Simulation summary

1. V4C2Si (Cmcm), v(Si) (q = 0), 42-atom supercell: r2SCAN meta-GGA average outward movement of the atoms coordinating the defect site -0.037 Å, largest atomic shift in the host crystal 0.147 Å
2. Au2Ag3Pd5Sn2 (Cm): MS-PBEl calculated energy band gap 0.00 eV
3. Ti2ZnAl3 (P6_3/mmc), Al(Zn) (q = 0), 36-atom supercell: DFT (PBEsol) N(E) within ~0.4 eV of E_F 0.645 states/eV per atom
4. ZrNi6Si4 (P-6m2): DFT (PBEsol) C44 102.1 GPa, Voigt-Reuss-Hill Poisson ratio ν_VRH 0.315
5. IrNi2CuAl4 (Pmm2), V(Ni) (q = 0) (site 2 of 4), 32-atom supercell, referenced to the pure elements: BEEF-vdW (remark: doubtful: it includes the strain energy of another functional's geometry) energy of formation 1.05 eV
6. VIrGa (P-62m), (10-10) surface, 12.4 Å film: r2SCAN+rVV10 (remark: doubtful: the cells may be in different spin or electronic states, so their differences needn't come from the stated change) N(E) within ~0.2 eV of E_F 0.774 states/eV per atom
7. (100) ZnAl surface (P4/nmm), film 9.8 angstroms in thickness: HISS (remark: doubtful) work function Φ 4.15 eV
8. BaMg8Al4 (I4/mmm), Ba(i) (q = 0), 52-atom supercell: optB88-vdW N(E) within ~0.4 eV of E_F 0.396 states/eV per atom
9. Nd2BiSb3O8I2 (I4mm): SevenNet-0 (machine-learned potential) volume 18.7 Å3/atom
10. LaAuBi (P6_3/mmc), V(Au) (q = 0), 36-atom supercell: r2SCAN meta-GGA average outward movement of the atoms coordinating the defect site -0.101 Å, largest atomic shift in the host crystal 0.119 Å
11. Ca2Pd2Ag (C2/m), Cd(Ag), 1 out of 6: N12 N(E) within ~0.4 eV of E_F 0.376 states/eV per atom
12. La8As3P3N (R-3m), V(La) (q = 0) (6-fold site), 30-atom supercell, referenced to the pure elements: r2SCAN meta-GGA energy of formation 5.47 eV
13. Cs2Mo3As3 (P-6m2), Pb substituting for As (site 2 of 2), 1 in 12: HSE12s N(E) within ~0.4 eV of E_F 0.370 states/eV per atom
14. CeTeF (P4/nmm): HSE06 hybrid DFT net magnetic moment μ 0.33 μ_B/atom
15. (110) Hf3ZrRh2 surface (P4/mmm), film 9.2 angstroms in thickness: DFT (PBEsol) calculated energy band gap 0.00 eV
16. IrCu (P4/nmm), (100) surface, 10.8 Å film: HSE06 hybrid DFT (remark: doubtful: it includes the strain energy of another functional's geometry) E_surf 2.56 J/m^2
17. Sn3Sb2As (I4/mmm): r2SCAN+D3(BJ)-ATM+SOC N(E) within ~0.4 eV of E_F 0.424 states/eV per atom
18. stannite-type Cu2CoSnSe4, Ge(Sn), 1 out of 4: HSE06 hybrid DFT substitution energy 0.33 eV
19. Ag2In (Cmcm), (001) surface, 9.6 Å film: r2SCAN+SOC work function Φ 4.36 eV
20. (001) Sr2ZnO3 surface (C2/c), film 17.7 angstroms in thickness: r2SCAN+D3(BJ)-ATM valence band maximum below the vacuum level 4.61 eV
21. W2Pd3Pt3 (C222): r2SCAN meta-GGA formation enthalpy -0.15 eV atom⁻¹
22. KHBr2 (P63/mmc), (11-20) surface, 7.7 Å film: DFT (PBEsol) electron affinity (EA) 1.75 eV
23. (110) ScCu2Al surface (Fm-3m), film 4.3 angstroms in thickness: rVV10 (remark: doubtful: it includes the strain energy of another functional's geometry) E_surf 1.54 J/m^2
24. Y2BiO2 (I4/mmm), Sn(Bi), 1 out of 5: r2SCAN+SOC N(E) within ~0.4 eV of E_F 0.144 states/eV per atom